HSE06 run on ordered BeSe₀.₅S₀.₅ (I4̄2d, #122) finished: net magnetization = 0.00 Bohr magnetons per atom